1. Ti₂NbHfC₄ [P2/m]: HSE06 density of states N(E) averaged over approximately EF ± 0.2 eV 0.167 states/eV per atom
2. BiInO₂ [P6₃/mmc], -2.4% biaxial strain parallel to (11-20): PBEsol density of states N(E) averaged over approximately EF ± 0.2 eV 0.148 states/eV per atom, average in-plane stress (σxx + σyy)/2 (tensile > 0) -5.270 GPa
3. Au₂MgGeO₄ [I-4], at the lattice parameters of MgAg₂GeO₄: optB88-vdW density of states N(E) averaged over approximately EF ± 0.2 eV 0.416 states/eV per atom
4. WNb₃C₂N₂ [Pmm2]: HSE06 density of states N(E) averaged over approximately EF ± 0.2 eV 0.366 states/eV per atom